Calculated properties

At the r2SCAN+rVV10//rev-vdW-DF2 level, dissociation of adsorbed PtCl2(CO) into adsorbed PtCl(CO) and an adsorbed Cl atom on Si-terminated PtSi(011) (axes b < a < c) (remark: this method puts whole depositions too far uphill) shows a reaction energy E_rxn, non-interacting separate adsorbates of -1.40 eV.
At the rev-vdW-DF2//r2SCAN+rVV10 level, the reaction Hf(MeCp)2Me(OMe) → Hf(MeCp)2(OMe)* + Me* (Hf(MeCp)2Me(OMe) = methoxo(methyl)bis(methylcyclopentadienyl)hafnium) on amorphous WO3 slab with a surface OH density of 4.1 per nm², modeling the native oxide on tungsten (1.46 nm² of surface per supercell) (remark: not checked against measurements; one patch of a glass that a learned potential made) shows a reaction energy from the separated reactants to the adsorbed products of -1.72 eV.
At the r2SCAN+rVV10//rev-vdW-DF2 level, the reaction BH3* + Cl* → BH2* + HCl* on Mo(110) precovered with 5.3 Cl per nm² (1.12 nm² cell) (remark: not checked against measurements; the layer rearranges into a higher form than its reference, and a lower one may exist; an adsorbed state may be short-lived) shows a reaction energy E_rxn, non-interacting separate adsorbates of 1.73 eV.
According to RPBE//rev-vdW-DF2, AlH(CH3)(a) → AlH(a) + CH3(a), CoAl(110), Al/Co termination (remark: this method puts whole depositions too far uphill) has a reaction energy E_rxn, non-interacting separate adsorbates of 0.94 eV.
According to optB88-vdW//rev-vdW-DF2, the reaction WOF3* → WF3* + O* on Si-terminated tetragonal WSi2(112) (remark: this method puts whole depositions too far uphill; the surface itself rearranges) has a reaction energy E_rxn, non-interacting separate adsorbates of 0.70 eV.
According to optB88-vdW//rev-vdW-DF2, the reaction NHN* → N2* + H* on Cu(111) (remark: not checked against measurements) has a reaction energy E_rxn, non-interacting separate adsorbates of -1.50 eV.
At the rev-vdW-DF2 level, the reaction Ru(EtCp)(dmpd)* → Ru(CH3C(CH)CHC(CH2)CH3)(EtCp)* + H* on Ru(0001) (dmpd: 2,4-dimethylpentadienyl) (remark: this method puts whole depositions too far uphill; an adsorbed state has a lower form, perhaps behind a barrier) shows a reaction energy E_rxn, non-interacting separate adsorbates of -2.95 eV.
At the rev-vdW-DF2 level, dissociation of cyclo[C(CH2CH3)(SiI3)CHCHCHCH]* into cyclo[C(CH2CH3)(SiI2)CHCHCHCH]* and I* on the Ru/Si-terminated (110) slab of CsCl-type RuSi (remark: not checked against measurements) shows a reaction energy E_rxn, non-interacting separate adsorbates of -2.10 eV.